PET-MAD-S 1.6 (machine-learned potential) predicts that a neutral Mg vacancy (V_Mg) (next to 2 Hf and 10 Mg) in Ca-Mg-Hf compound CaMg14Hf (P-6m2) (32-atom cell, from the pure elements) has an E_form of 1.43 eV.
PET-OMat-S (machine-learned potential) predicts that a neutral H interstitial in SnGe5Si8 (R3m) (42-atom cell, from the pure elements) has an E_form of 1.22 eV.
r2SCAN-L predicts that a neutral H interstitial defect (H_i) in La-Ir-Ni compound La2Ir2Ni (C2/m) (30-atom cell, from the pure elements) (remark: doubtful: it includes the strain energy of another functional's geometry) has an E_form of -0.14 eV.
DFT-r2SCAN gives a neutral H interstitial defect (H_i) in tantalum niobium tungsten sulfide Ta2NbWS8 (P-6m2) (36-atom cell, from the pure elements) (remark: doubtful: it includes the strain energy of another functional's geometry) an E_form of -0.53 eV.